Calculated properties

Si2CGe [Pmn21], (100) surface, 8.4 Å film by MACE-MPA-0 (machine-learned potential) => γ_surf 0.8 J/m²
ilmenite NiTiO3 [R-3], (0001) facet, 18.1 Å thick film by LDA (remark: doubtful: it includes the strain energy of another functional's geometry) => γ_surf 1.8 J/m²
ordered In0.5Ga0.5P [P3m1], (11-20) facet, 6.0 Å thick film by PBEsol => γ_surf 0.7 J/m²
CuPt-ordered In2PAs [R3m], (11-20) surface, 8.6 Å film by PET-OMat-S (machine-learned potential) => γ_surf 0.5 J/m²